Calculated properties

Crystal & Symmetry & System & Theory & Remark & Result \\
\hline
SnSrTe$_2$ & P4/mmm & - & r2SCAN+rVV10 & has imaginary modes; without LO-TO splitting & highest-frequency Γ mode without LO–TO splitting 150 cm⁻¹ \\
Ba4Sn3O10 & I4/mmm & at 600 K & r²SCAN & - & κ$_L$ along a 3.2 W/mK; b-axis lattice thermal conductivity 3.2 W/mK; κ$_L$,c 1.8 W/mK \\
Y3TaO7 & Cmcm & electrons & r2SCAN + spin-orbit coupling & - & thermopower at 600 K for a doping level of 1e+18 cm⁻³ -720 μV/K; thermopower at 600 K for a doping level of 1e+19 cm⁻³ -522 μV/K; thermopower at 600 K for a doping level of 1e+20 cm⁻³ -325 μV/K; thermopower at 600 K for a doping level of 1e+21 cm⁻³ -138 μV/K \\
BaMg2Sb2 & P-3m1 & holes & HSE06 + spin-orbit coupling & - & thermopower at 600 K for a doping level of 1e+18 cm⁻³ 526 μV/K; thermopower at 600 K for a doping level of 1e+19 cm⁻³ 331 μV/K; thermopower at 600 K for a doping level of 1e+20 cm⁻³ 155 μV/K; thermopower at 600 K for a doping level of 1e+21 cm⁻³ 56 μV/K \\
bulk Janus 2H-molybdenum sulfide selenide & - & - & r2SCAN+rVV10 & - & mean on-site interatomic force constant (IFC) for Mo 383 N/m; mean on-site interatomic force constant (IFC) for Se 196 N/m; mean on-site interatomic force constant (IFC) for S 199 N/m \\
MoGaF$_6$ & R$\bar{3}$ & - & r2SCAN+U & - & root mean square atomic displacement (Ga, ∥ c, 298 K) 0.072 Å; rms displacement of Ga perpendicular to c at 298 K 0.076 Å; root mean square atomic displacement (Mo, ∥ c, 298 K) 0.070 Å; rms displacement of Mo perpendicular to c at 298 K 0.073 Å; root mean square atomic displacement (F, ∥ c, 298 K) 0.109 Å; rms displacement of F perpendicular to c at 298 K 0.103 Å \\
Sr$_2$CoO$_6$H$_6$ & P2$_1$/c & - & r2SCAN+U & without LO-TO splitting & highest-frequency Γ mode without LO–TO splitting 3706 cm⁻¹ \\
Mg2ZnAs2 & P3m1 & - & r²SCAN & - & maximum longitudinal piezoelectric coefficient e$_{33}$* 1.67 C m⁻²; maximum d$_{33}$ over all directions 19.8 pC/N; max. piezo charge constant d (shear mode) 35.0 pC/N; magnitude of the hydrostatic piezoelectric coefficient d$_h$ 7.0 pC/N; maximum longitudinal piezoelectric voltage coefficient g$_{33}$* 71.5 mV m/N; maximum k_t² 10.0 % \\
BiGaPd$_2$Ti$_2$ & I$\bar{4}$2d & 300 K & r²SCAN & - & size of cubic forces relative to harmonic forces in per cent for classical thermal motion 16; four-phonon scattering as a percentage of all scattering of heat-carrying phonons 4; percentage contribution of tunneling to thermal conductivity 1 \\
NbCoSrO$_5$ & C2/c & - & r2SCAN+U & has imaginary modes & most negative phonon frequency -96 cm⁻¹; maximum phonon frequency 871 cm⁻¹ \\
PdF2 & Pa-3 & - & r2SCAN and HSE06 & - & ε$_{inf}$ 3.54; ionic contribution to the dielectric constant 2.87; refraction index 1.88; linear birefringence 0.000; below-gap reflectance 0.093; electronic dipole polarizability 4.14 Å³ per formula unit \\
Ag$_6$GeF$_{12}$ & R$\bar{3}$ & - & r²SCAN & - & mean on-site interatomic force constant (IFC) for Ag 97 N/m; mean on-site interatomic force constant (IFC) for Ge 538 N/m; mean on-site interatomic force constant (IFC) for F 93 N/m \\